Computed values

According to r2SCAN+rVV10, the band of the bend of OH bonded to Si (mixed with the Si-O stretch of OH bonded to Si; the lower in wavenumber of 2 such; 2 modes per cell) at the reacting site after the step O-H* + (O)2Hf(C5H5)(NMe2)* → (O)3Hf(C5H5)* + HNMe2 (earlier: HfCp(NMe2)3 binds at O-H and loses NMe2 as HNMe2, then the grafted group loses NMe2 as HNMe2 to another O-H) on amorphous SiO₂ slab bearing 4.1 OH per square nanometer of surface (1.5 nm² per periodic cell) (remark: one small patch, and a learned potential made the glass; the product may have lower forms) has a band composition (share of the assigned motion) of 54 %.